Computed values

crystal & space group & system & theory & remark & result \\
\hline
MnHfF$_6$ (manganese hafnium fluoride) & Fm$\bar{3}$m, cubic & - & DFT-PBEsol & - & average volume per atom 17.2 Å³/atom \\
TiCoIrAl intermetallic & Pmmm, orthorhombic & - & PBEsol+SOC & - & mean density of states in a window of roughly ±0.2 eV centred on E$_F$ 0.565 states/eV per atom; maximum site-projected spin moment 0.873 μ_B; largest single-atom μ$_{orb}$ (magnitude) 0.019 μ_B \\
K$_2$MgSiS$_4$ & I$\bar{4}$2m, tetragonal & - & DFT-HSE06 & - & calculated band gap 4.73 eV \\
Hf$_2$NbBi intermetallic & P4/mmm, tetragonal & - & DFT-PBEsol & without LO-TO splitting & highest phonon wavenumber at q = 0 (without LO–TO splitting) 197 cm-1 \\
HfTiMoCu intermetallic & P4mm, tetragonal & - & DFT-PBEsol & - & C$_{13}$ 108.0 GPa; C$_{33}$ 207.8 GPa; C$_{44}$ 50.15 GPa; Hill-averaged Poisson ratio 0.346; longitudinal sound velocity v$_l$ (polycrystalline) 4.694 km/s; polycrystalline shear wave velocity 2.276 km/s \\
WMoN (tungsten molybdenum nitride) & P2/m, monoclinic & - & HISS & - & calculated band gap 0.00 eV \\
Ti$_2$AgAl$_3$ intermetallic & Cmmm, orthorhombic & (010) in-plane biaxial strain of +1.5% & HSE12 & - & average volume per atom 16.3 Å³/atom \\
Rh4NiAu & P4/mmm & - & DFT-PBEsol & - & mean density of states in a window of roughly ±0.2 eV centred on E$_F$ 1.654 states/eV per atom; Hill-averaged shear modulus G$_H$ 107.9 GPa; VRH Young's modulus 283.2 GPa; C$_{11}$ 419.4 GPa; C$_{12}$ 154.6 GPa; C$_{13}$ 202.3 GPa \\
Al$_4$PAs$_3$ & Amm2, orthorhombic & - & DFT-PBEsol & without LO-TO splitting & highest phonon wavenumber at q = 0 (without LO–TO splitting) 400 cm-1 \\
Be2LiGaSe4 & I-42m & - & DFT-PBEsol & - & reciprocal of the direction-averaged inverse hole effective mass 0.405 m_e; Hill-averaged shear modulus G$_H$ 31.27 GPa; VRH Young's modulus 79.84 GPa; C$_{11}$ 85.58 GPa; C$_{12}$ 43.96 GPa \\
In$_2$PbBi$_2$ intermetallic & C2/m, monoclinic & - & PET-OMat-S (machine-learned potential) & - & formation energy 0.03 eV atom⁻¹ \\
Ga$_5$AlN$_6$ (gallium aluminum nitride) & P3m1, trigonal & - & DFT (LDA) & - & formation energy -0.96 eV atom⁻¹ \\
MgPd$_4$Zn$_2$Ga intermetallic & P4/mmm, tetragonal & - & DFT-PBEsol & - & incompressibility 147 GPa \\
Ge$_3$Si$_2$C & I$\bar{4}$m2, tetragonal & - & DFT-PBEsol & without LO-TO splitting & highest phonon wavenumber at q = 0 (without LO–TO splitting) 536 cm-1 \\
RuSe$_2$ (ruthenium diselenide) & P4$_2$/mnm, tetragonal & - & DFT (LDA) & - & mean density of states in a window of roughly ±0.2 eV centred on E$_F$ 0.470 states/eV per atom \\
Ca$_5$Te$_3$SSe & Cm, monoclinic & at the lattice parameters of Sr$_5$Te$_3$SSe & DFT-HSE06 & - & calculated E$_g$^dir 2.994 eV \\